Cr₁₉S₃₀ (No. 2) | DFT (r2SCAN) | average QTAIM atomic volume of Cr: 9.5 Å³ | average QTAIM atomic volume of S: 22.9 Å³
CaCuGe₂O₆ (No. 14) | r2SCAN+U | average QTAIM atomic volume of Ca: 11.9 Å³ | average QTAIM atomic volume of Cu: 9.2 Å³ | average QTAIM atomic volume of Ge: 7.4 Å³ | average QTAIM atomic volume of O: 13.6 Å³
Pr₂(C₂O₄)₃·6H₂O (No. 14) | r2SCAN+rVV10 | average QTAIM atomic volume of Pr: 16.3 Å³ | average QTAIM atomic volume of H: 1.8 Å³ | average QTAIM atomic volume of C: 5.1 Å³ | average QTAIM atomic volume of O: 16.1 Å³
CsRb₃Mg₂Pb₂ (No. 6) | DFT (r2SCAN) | average QTAIM atomic volume of Cs: 46.2 Å³ | average QTAIM atomic volume of Rb: 36.1 Å³ | average QTAIM atomic volume of Mg: 22.9 Å³ | average QTAIM atomic volume of Pb: 81.8 Å³
MnAl₅ (No. 140) | DFT (r2SCAN) | average QTAIM atomic volume of Mn: 26.3 Å³ | average QTAIM atomic volume of Al: 14.3 Å³
CoNSe (No. 12) | r2SCAN+rVV10 | average QTAIM atomic volume of Co: 12.2 Å³ | average QTAIM atomic volume of N: 17.6 Å³ | average QTAIM atomic volume of Se: 28.8 Å³
CoNi (R-3m) | DFT (r2SCAN) | average QTAIM atomic volume of Co: 10.5 Å³ | average QTAIM atomic volume of Ni: 10.7 Å³
US₂Cl₂ (No. 12) | r2SCAN+rVV10 | average QTAIM atomic volume of U: 18.4 Å³ | average QTAIM atomic volume of S: 27.5 Å³ | average QTAIM atomic volume of Cl: 29.2 Å³
BaMnZnP (No. 129) | r2SCAN+rVV10 | average QTAIM atomic volume of Ba: 28.3 Å³ | average QTAIM atomic volume of Mn: 12.6 Å³ | average QTAIM atomic volume of Zn: 27.8 Å³ | average QTAIM atomic volume of P: 26.6 Å³
Rb₂CrSe₃ (No. 63) | r2SCAN+rVV10 | average QTAIM atomic volume of Rb: 28.5 Å³ | average QTAIM atomic volume of Cr: 11.3 Å³ | average QTAIM atomic volume of Se: 37.7 Å³
Cr₃RhB₃ (No. 63) | DFT (r2SCAN) | average QTAIM atomic volume of Cr: 9.5 Å³ | average QTAIM atomic volume of Rh: 15.1 Å³ | average QTAIM atomic volume of B: 8.3 Å³
TaV5Cr6 (Cmmm) | DFT (r2SCAN) | average QTAIM atomic volume of Ta: 16.8 Å³ | average QTAIM atomic volume of V: 11.6 Å³ | average QTAIM atomic volume of Cr: 14.0 Å³
Fr2Bi2O5 (P1) | DFT (r2SCAN) | average QTAIM atomic volume of Fr: 40.5 Å³ | average QTAIM atomic volume of Bi: 20.1 Å³ | average QTAIM atomic volume of O: 17.9 Å³
Zr₂Cu₇ (No. 12) | DFT (r2SCAN) | average QTAIM atomic volume of Zr: 14.1 Å³ | average QTAIM atomic volume of Cu: 13.7 Å³
Ca₃Ga (No. 86) | DFT (r2SCAN) | average QTAIM atomic volume of Ca: 22.1 Å³ | average QTAIM atomic volume of Ga: 65.5 Å³
Ca5Zn4Sn (P4/mmm) | DFT (r2SCAN) | average QTAIM atomic volume of Ca: 15.4 Å³ | average QTAIM atomic volume of Zn: 33.2 Å³ | average QTAIM atomic volume of Sn: 41.3 Å³
Pd₈Bi₂Te (No. 12) | DFT (r2SCAN) | average QTAIM atomic volume of Pd: 17.0 Å³ | average QTAIM atomic volume of Bi: 20.2 Å³ | average QTAIM atomic volume of Te: 18.7 Å³
K₂HgZn₂Br₆ (No. 2) | r2SCAN+rVV10 | average QTAIM atomic volume of K: 22.8 Å³ | average QTAIM atomic volume of Hg: 42.9 Å³ | average QTAIM atomic volume of Zn: 13.4 Å³ | average QTAIM atomic volume of Br: 38.9 Å³
Na₂ZrS₃ (No. 12) | DFT (r2SCAN) | average QTAIM atomic volume of Na: 9.0 Å³ | average QTAIM atomic volume of Zr: 12.5 Å³ | average QTAIM atomic volume of S: 31.8 Å³
C₁₇H₁₇NO₂S (No. 4) | r2SCAN+rVV10 | average QTAIM atomic volume of C: 9.7 Å³ | average QTAIM atomic volume of H: 5.9 Å³ | average QTAIM atomic volume of O: 16.1 Å³ | average QTAIM atomic volume of N: 13.4 Å³ | average QTAIM atomic volume of S: 24.7 Å³
CsAcTa₂O₇ (No. 123) | DFT (r2SCAN) | average QTAIM atomic volume of Cs: 34.6 Å³ | average QTAIM atomic volume of Ac: 19.4 Å³ | average QTAIM atomic volume of Ta: 9.5 Å³ | average QTAIM atomic volume of O: 14.8 Å³
BaAu₁₁Ga (No. 12) | DFT (r2SCAN) | average QTAIM atomic volume of Ba: 23.6 Å³ | average QTAIM atomic volume of Au: 19.9 Å³ | average QTAIM atomic volume of Ga: 12.6 Å³
Y₈As₃NSe₄ (No. 166) | DFT (r2SCAN) | average QTAIM atomic volume of Y: 15.6 Å³ | average QTAIM atomic volume of As: 31.9 Å³ | average QTAIM atomic volume of N: 20.4 Å³ | average QTAIM atomic volume of Se: 32.1 Å³
Y₅Al₂Bi₂ (No. 64) | r2SCAN+rVV10 | average QTAIM atomic volume of Y: 18.5 Å³ | average QTAIM atomic volume of Al: 35.2 Å³ | average QTAIM atomic volume of Bi: 44.7 Å³